Calculated properties

Boltzmann equation in r2SCAN gives monoclinic BaLa2Nb2WO12 [C2/c, #15] (temperature: 600) an average phonon broadening relative to mode frequency at 600 K from the BTE with the r2SCAN functional of 10.66 %.
Boltzmann equation in r2SCAN gives orthorhombic V2SiO5 [Fddd, #70] (temperature: 600) an average phonon broadening relative to mode frequency at 600 K from the BTE with the r2SCAN functional of 3.59 % and a r2SCAN BTE coherent share of κ_lat at 600 K of 20.31 %.
Boltzmann equation in r2SCAN gives tetragonal Fe3Co2NiSi2 [P-4m2, #115] (temperature: 600) an average phonon broadening relative to mode frequency at 600 K from the BTE with the r2SCAN functional of 1.80 % and a r2SCAN BTE coherent share of κ_lat at 600 K of 6.00 %.